Simulation summary

crystal & space group & system & theory & remark & directionally averaged hole effective mass (harmonic mean) [m_0] \\
\hline
tetragonal LaSrO$_{2}$Br & No. 107 & - & revTPSS & doubtful & 2.578 \\
tetragonal BaSrCa$_{2}$Bi$_{2}$O & No. 107 & on the lattice of BaSrCa2Sb2O & DFT-r2SCAN & - & 0.221 \\
monoclinic lanthanum oxyorthosilicate & No. 15 & +3% biaxial strain in the (001) plane, other dimensions held & HSE12s & doubtful & 2.094 \\
monoclinic magnesium metagermanate & No. 11 & - & rev-vdW-DF2 & - & 3.682 \\
trigonal Ca$_{3}$Ga$_{3}$Si$_{2}$SbO$_{14}$ & No. 150 & +1.5% biaxial strain in the (0001) plane & DFT-r2SCAN & doubtful & 4.034 \\
rhombohedral ScGe$_{3}$S$_{6}$H$_{3}$ & No. 160 & - & DFT-r2SCAN & doubtful & 1.853 \\
cubic Ba$_{2}$GaVO$_{6}$ & No. 225 & - & DFT-r2SCAN & doubtful & 1.361 \\
monoclinic Tl$_{2}$PbBr$_{4}$ & No. 12 & - & GLLB-SC & - & 0.610 \\